Simulation summary

the interface between Zr5Pb3 and AlGaAs2(110) was studied in r²SCAN, where its interface energy E_int equals -0.58 J m⁻².
Within r2SCAN with HSE06 band edges, interstitial Ba in Ba4TiN4 (P-1) (remark: further charges may be stable) is found to have a classical barrier for nonradiative hole capture in charge state +1 of 0.25 eV.
CuAuZn2 (I4/mmm) was studied in r²SCAN, where its magnitude of the Au quadrupole coupling constant equals 30.1 MHz and its max. NQR freq. (Au) equals 15.1 MHz.
tetragonal Sr9In4 (I4/m, No. 87) was studied in r²SCAN, where its electronic DOS g(EF) equals 0.77 per eV per atom and its band value of the electronic specific heat coefficient equals 23.8 mJ/(mol K²).